DFT results

CsRbSnBr₆ (space group #216) was studied in PBEsol, where its cell volume per atom equals 34.2 Å³/atom.
The (0001) face of CrRh₂ (space group #194) (film 12.7 angstroms in thickness) was studied in SCAN+rVV10, where its E_vac − E_F equals 4.62 eV.
The (112̄0) face of KScSeTe (space group #160) (film 6.1 angstroms in thickness) was studied in LDA (remark: doubtful: it includes the strain energy of another functional's geometry), where its surface energy σ equals 0.63 J m-2.
Within PBEsol, a neutral vacant Cu site (Va_Cu) (7-fold site) in MgCuAs (space group #156) (relative to the pure elements, supercell of 54 atoms) is found to have an E_f of -0.58 eV.
Within PBEsol, Ba4Cd2AsP3 (space group Cm) is found to have a formation energy per atom of -0.86 eV per atom.
Within WC, neutral B in an interstitial position (Bᵢ) in SrMg₆Al₂ (space group #123) (supercell of 72 atoms) is found to have an average DOS within approximately ±0.4 eV of the Fermi level of 0.429 states/eV per atom.
Fe₂CoPd₈ (space group #12) was studied in PBEsol+DMFT, where its largest screened d-shell local moment in the paramagnetic phase equals 2.959 μB and its maximum instantaneous local moment of a d shell equals 3.074 μB.
SrCa3Zr4N8 (space group C2/m) was studied in MACE-MPA-0 (machine-learned potential), where its formation energy per atom equals -1.32 eV per atom.
A sheet of ZrTiI4 (space group Cm) (3 layers) was studied in r2SCAN+D3(BJ), where its energy of cleavage equals 0.29 J m-2.
Substitutional Pb on the Ag site (Pb_Ag) in cubic cesium silver bismuth chloride (substituted fraction x = 1/4) was studied in r2SCAN, where its unit-cell parameter a equals 10.95 Å, its average of the 6 shortest interatomic distances from the doping site equals 2.781 Å and its per-atom volume change ΔV/V_0 equals 4.154 %.
A neutral vacant Ca site (Va_Ca) in CsCl-type CaPd (supercell of 32 atoms) was studied in PBEsol, where its average DOS within approximately ±0.4 eV of the Fermi level equals 0.405 states/eV per atom.
Within PBEsol, CoPd₂Ni (space group #160) is found to have a magnetization M of 0.80 μ_B/atom.